When a recoil event initiated on the hafnium sublattice of HfO2 (hafnium oxide) (monoclinic baddeleyite, a < b < c, β = 99°, bonded to 7 O, 192-atom supercell at 0 K, recoil about 3° off a bond axis, pointing away from that neighbour, 16° from pointing at a bonded neighbour, 68° from the c axis, impact parameter 0.6 Å to the O atom 2.1 Å ahead, single trajectory at 61.6 eV recoil energy) is calculated with PBEsol on r²SCAN geometries (remark: not checked against measurements), the stored energy of the relaxed damage is 8.81 eV.